Simulation summary

ωB97M-V//ωB97X-D3(BJ) run on the gas-phase abstraction Ru(CH2CHCHCH2)(PhEt) + H → Ru(cyclo[C(CH2CH2)CHCHCHCHCH])(CH2CHCHCH2) + H2, PhEt: ethylbenzene finished: transmission coefficient κ (Eckart tunneling, highest TS, 100 °C) = 3.7, transmission coefficient κ (Eckart tunneling, highest TS, 200 °C) = 2.2, transmission coefficient κ (Eckart tunneling, highest TS, 300 °C) = 1.7, transmission coefficient κ (Eckart tunneling, highest TS, 400 °C) = 1.5
ωB97M-V//ωB97X-D3(BJ) run on the gas-phase reaction MoF6 + Si(NH2)(OSiH3)3 → Mo(NHSi(OSiH3)3)F5 + HF, second reactant: a molecular model of an amino group on oxide; surface modeled: silicon oxynitride finished: transmission coefficient κ (Eckart tunneling, highest TS, 100 °C) = 1, transmission coefficient κ (Eckart tunneling, highest TS, 200 °C) = 1, transmission coefficient κ (Eckart tunneling, highest TS, 300 °C) = 1, transmission coefficient κ (Eckart tunneling, highest TS, 400 °C) = 1
ωB97M-V//ωB97X-D3(BJ) run on the gas-phase abstraction Ru(PhEt)(chd) + OH → Ru(cyclo[CH2CHCHCHCHCH])(PhEt) + H2O, PhEt: ethylbenzene, chd: 1,3-cyclohexadiene finished: transmission coefficient κ (Eckart tunneling, highest TS, 100 °C) = 1, transmission coefficient κ (Eckart tunneling, highest TS, 200 °C) = 1, transmission coefficient κ (Eckart tunneling, highest TS, 300 °C) = 1, transmission coefficient κ (Eckart tunneling, highest TS, 400 °C) = 1
ωB97M-V//ωB97X-D3(BJ) run on gas-phase reaction Si(CH3)3(N(CH3)2) + C6H5OH → Si(CH3)3(OC6H5) + HN(CH3)2, second reactant: a molecular model of a phenolic hydroxyl; surface modeled: an oxidised carbon mask, or a resist finished: transmission coefficient κ (Eckart tunneling, highest TS, 100 °C) = 1, transmission coefficient κ (Eckart tunneling, highest TS, 200 °C) = 1, transmission coefficient κ (Eckart tunneling, highest TS, 300 °C) = 1, transmission coefficient κ (Eckart tunneling, highest TS, 400 °C) = 1
ωB97M-V//ωB97X-D3(BJ) run on gas-phase reaction Hf(CH3O)(MeCp)2(CH3) + HOSiH2OSiH2OH → Hf(OSiH2OSiH2OH)(MeCp)2(CH3) + CH3OH, second reactant: a molecular model of a pair of neighbouring silanols; surface modeled: silica finished: transmission coefficient κ (Eckart tunneling, highest TS, 100 °C) = 1, transmission coefficient κ (Eckart tunneling, highest TS, 200 °C) = 1, transmission coefficient κ (Eckart tunneling, highest TS, 300 °C) = 1, transmission coefficient κ (Eckart tunneling, highest TS, 400 °C) = 1
ωB97M-V//ωB97X-D3(BJ) run on the gas-phase abstraction Pt(CH3)2(cod) + H → Pt(cyclo[CH2CH2CHCHCH2CHCHCH])(CH3)2 + H2, cod: 1,5-cyclooctadiene finished: transmission coefficient κ (Eckart tunneling, highest TS, 100 °C) = 3.4, transmission coefficient κ (Eckart tunneling, highest TS, 200 °C) = 2.2, transmission coefficient κ (Eckart tunneling, highest TS, 300 °C) = 1.7, transmission coefficient κ (Eckart tunneling, highest TS, 400 °C) = 1.5
ωB97M-V//ωB97X-D3(BJ) run on gas-phase reaction Ru(chd)(CO)2 + Si(NH2)(OSiH3)3 → RuH(NHSi(OSiH3)3)(chd)(CO)2, second reactant: a molecular model of an amino group on oxide; surface modeled: silicon oxynitride; chd: 1,3-cyclohexadiene finished: transmission coefficient κ (Eckart tunneling, highest TS, 100 °C) = 2.4, transmission coefficient κ (Eckart tunneling, highest TS, 200 °C) = 1.7, transmission coefficient κ (Eckart tunneling, highest TS, 300 °C) = 1.4, transmission coefficient κ (Eckart tunneling, highest TS, 400 °C) = 1.3
ωB97M-V//ωB97X-D3(BJ) run on gas-phase reaction Hf(CH3O)3Cp + SiH(NH2)3 → HfH(CH3O)2Cp + Si(NH2)3(OCH3), second reactant: a molecular model of a hydride on nitride; surface modeled: silicon nitride (remark: another of the model's groups binds in the highest saddle, which may lie too low) finished: transmission coefficient κ (Eckart tunneling, highest TS, 100 °C) = 1, transmission coefficient κ (Eckart tunneling, highest TS, 200 °C) = 1, transmission coefficient κ (Eckart tunneling, highest TS, 300 °C) = 1, transmission coefficient κ (Eckart tunneling, highest TS, 400 °C) = 1
ωB97M-V//ωB97X-D3(BJ) run on gas-phase protolysis Co(tmeda)Cl2 + HI → Co(tmeda)ClI + HCl, tmeda: tetramethylethylenediamine finished: transmission coefficient κ (Eckart tunneling, highest TS, 100 °C) = 1.1, transmission coefficient κ (Eckart tunneling, highest TS, 200 °C) = 1.1, transmission coefficient κ (Eckart tunneling, highest TS, 300 °C) = 1, transmission coefficient κ (Eckart tunneling, highest TS, 400 °C) = 1
ωB97M-V//ωB97X-D3(BJ) run on gas-phase reaction HfCpCl3 + SiF(OH)(OSiH3)2 → Hf(OSiF(OSiH3)2)CpCl2 + HCl, second reactant: a molecular model of a silanol beside a fluoride; surface modeled: silica finished: transmission coefficient κ (Eckart tunneling, highest TS, 100 °C) = 1, transmission coefficient κ (Eckart tunneling, highest TS, 200 °C) = 1, transmission coefficient κ (Eckart tunneling, highest TS, 300 °C) = 1, transmission coefficient κ (Eckart tunneling, highest TS, 400 °C) = 1
ωB97M-V//ωB97X-D3(BJ) run on gas-phase reaction Al(CH3)3 + Si(OH)(OSiH3)3 → Al(CH3)2(OH) + Si(CH3)(OSiH3)3, second reactant: a molecular model of a lone silanol; surface modeled: silica finished: transmission coefficient κ (Eckart tunneling, highest TS, 100 °C) = 1, transmission coefficient κ (Eckart tunneling, highest TS, 200 °C) = 1, transmission coefficient κ (Eckart tunneling, highest TS, 300 °C) = 1, transmission coefficient κ (Eckart tunneling, highest TS, 400 °C) = 1
ωB97M-V//ωB97X-D3(BJ) run on gas-phase abstraction Ir(MeCp)(chd) + O → Ir(cyclo[C(CH2)CHCHCHCH])(chd) + OH, chd: 1,3-cyclohexadiene finished: transmission coefficient κ (Eckart tunneling, highest TS, 100 °C) = 1.7, transmission coefficient κ (Eckart tunneling, highest TS, 200 °C) = 1.4, transmission coefficient κ (Eckart tunneling, highest TS, 300 °C) = 1.3, transmission coefficient κ (Eckart tunneling, highest TS, 400 °C) = 1.2